Calculated properties

Mg4RhPd (space group I422); r2SCAN; enthalpy of formation: -0.47 eV/atom
rhombohedral Bi17As2 (space group R3, #146); r2SCAN+rVV10; modulus of rigidity: 16 GPa; elastic modulus: 42 GPa
Si3C4P (space group P-43m); LDA; R(58.4 nm) from TDDFT: 39.9 %; R(30.4 nm) from TDDFT: 0.84 %; absorption length at 58.4 nm (TDDFT): 9.8 nm; absorption length at 30.4 nm (TDDFT): 49.1 nm
monoclinic WO2F (space group C2/c, #15); r2SCAN+U; calculated E_g: 0.51 eV